Simulation summary

bare β-Si3N4(0001), N atom (in C6H18N3Si; bonded to 2 C and Si) of reacted SiH(NMe2)3 (split into C6H18N3Si (on N and Si) and H (on N)), coverage 0.67 per nm²
functional: HSE06 ΔSCF on r2SCAN+rVV10 geometries
remark: its lab check passed, but had no case like this; the surface is metastable, as it has a lower form; other products may be lower
BE(N 1s) relative to E_vac of the surface prior to adsorption (single-line experimental calibration): 403.88 eV
XPS chemical shift of N 1s from the substrate component: 1.22 eV

bare monoclinic HfO2(-111), N atom (in C2H6N; bonded to 2 C, and to Hf of the surface) of the adsorbed product of the step Zr(NMe2)4 → Zr(NMe2)3* + NMe2*, coverage 0.76 per nm²
functional: r2SCAN ΔSCF on r2SCAN+rVV10 geometries
remark: its lab check passed, but had no case like this; the product may have lower forms
BE(N 1s) relative to E_vac of the surface prior to adsorption (single-line experimental calibration): 402.09 eV

bare Si0.5Ge0.5(100), with buckled dimers (p(2×2)), N atom (in C2H6N; bonded to 2 C, and to Si of the surface) of reacted Sn(NMe2)4 (split into C6H18N3Sn (on Ge and Si) and C2H6N (on Si)), coverage 0.82 per nm²
functional: HSE06 ΔSCF on r2SCAN+rVV10 geometries
remark: its lab check passed, but had no case like this; one random arrangement of the alloy; other products may be lower
BE(N 1s) relative to E_vac of the surface prior to adsorption (single-line experimental calibration): 403.17 eV

hydroxylated α-Al2O3(0001), with 15.3 bridging OH per nm², N atom (in C10H24N3W; bonded to 2 C and W) of the adsorbed product of the step O-H* + W(NtBu)2(NMe2)2 → O-W(NtBu)2(NMe2)* + HNMe2, coverage 0.73 per nm²
functional: PBEsol ΔSCF on r2SCAN+rVV10 geometries
remark: its lab check passed, but had no case like this; the product may have lower forms
BE(N 1s) relative to E_vac of the surface prior to adsorption (single-line experimental calibration): 401.81 eV

θ-TaN(0001), with a full layer of NH in the places of the next N, surface N atom (bonded to 3 Ta, and to Ta of the adsorbate; 0.2 Å above the adsorbate-free surface's top heavy atom) beside the adsorbed product of the step N-TaCl4* + NH2 → N-TaCl3(NH2)* + Cl (earlier: TaCl5 binds at N-H and loses Cl as HCl), coverage 1.12 per nm²
functional: RPBE ΔSCF on r2SCAN+rVV10 geometries
remark: its lab check passed, but had no case like this; an idealized termination; the slab is probably too thin, so it may be 0.4 eV off; the product may have lower forms
N 1s BE (vs. E_F, one-point calibration to experiment): 396.68 eV
XPS chemical shift of N 1s from the substrate component: -1.35 eV

bare AlN(10-10), surface N atom (bonded to 3 Al, and to Cl of the adsorbate; level with the adsorbate-free surface's top heavy atom) beside reacted Cl2 (split into Cl (on Al) and Cl (on N)), coverage 1.08 per nm²
functional: r2SCAN ΔSCF on r2SCAN+rVV10 geometries
remark: its lab check passed, but had no case like this; other products may be lower; less sure, as electrons probably drifted into a level that the hole pulls down
BE(N 1s) relative to E_vac of the surface prior to adsorption (single-line experimental calibration): 403.43 eV
XPS chemical shift of N 1s from the substrate component: 2.32 eV
core-hole screening contribution to the N 1s BE shift relative to the substrate signal: 0.20 eV

amorphous SiO2 after drying, with 1.4 free OH/nm² and exposed, strained Si centers, N atom (bonded to 2 C and Zr, and to Si of the surface; one of 2 alike) of intact adsorbed ZrCp(NMe2)3, coverage 0.69 per nm²
functional: HSE06 ΔSCF on r2SCAN+rVV10 geometries
remark: its lab check passed, but had no case like this; one small patch, and a learned potential made the glass; the surface is metastable, as it has a lower form; partly dissociated, with a bond stretched by over 18%; at best metastable, as a reacted form is lower
BE(N 1s) relative to E_vac of the surface prior to adsorption (single-line experimental calibration): 405.11 eV

Si(100)-(2×1) with every dimer capped by one NH2 and one H, the NH2 groups aligned on one side of the row, N atom (bonded to 3 Si of the surface) of reacted NF3 (split into N (on Si) and 3 × F (on Si)), coverage 0.85 per nm²
functional: r2SCAN ΔSCF on r2SCAN+rVV10 geometries
remark: other products may be lower
BE(N 1s) relative to E_vac of the surface prior to adsorption (single-line experimental calibration): 401.31 eV